Calculated properties

| Compound | Case | Functional | Remark | Reaction energy for uptake of the ligand [eV] |
|---|---|---|---|---|
| amorphous form of ZrF4 | reaction Zr* + F* + SiI4(g) → ZrI* + SiFI3(g) at a top Zr atom (originally bonded to 6 F), 1.39 nm² surface cell | ωB97M-V//r2SCAN+rVV10 | not checked against measurements; one site of one small amorphous model | -0.13 |
| HfF4(100) plus one HfF4 unit | reaction Hf(CO)* + CO(g) → Hf(CO)2* at the added Hf atom (originally bonded to 6 F), 1.52 nm² surface cell | rev-vdW-DF2//r2SCAN+rVV10 | not checked against measurements | -0.28 |
| fluorinated monoclinic HfO2(-111), with 18.3 F per nm² | reaction Hf* + F* + CH3SH(g) → Hf(SCH3)* + HF(g) at a top Hf atom (originally bonded to 6 F; already out on the surface, 6.3 Å from its lattice site), in a rebuilt form of the surface, 1.31 nm² cell | HSE06-D3(BJ)//r2SCAN+rVV10 | not checked against measurements; the surface has many rebuilt forms, and lower ones may exist; the surface is metastable, as it has a lower form | 0.74 |